First-principles data

BiSb3Se4Te2, neutral missing selenium atom (VSe) (site 1 of 4) in a sheet, supercell size: 20 atoms | HSE06@PBE | computed largest spacing between adjacent energy levels near the Fermi level 0.680 eV | computed electronic gap between occupied and empty levels 0.379 eV